Calculations on Ba2 Cu1 O3 in Immm, no. 71 with PBEsol yield a bulk elastic modulus of 94 GPa.

Calculations on Na2LiOCl in P4/mmm with PET-MAD-S 1.6 (machine-learned potential) yield a bulk elastic modulus of 43 GPa.